DFT results

1. trigonal Sr3MgCdSb2Te2 (P3m1): r2SCAN+rVV10 rigidity modulus 25 GPa, modulus of elasticity in tension 61 GPa
2. Mo9Tc11Zn3Si37 (P4mm), no spin: r2SCAN computed Eg 0.00 eV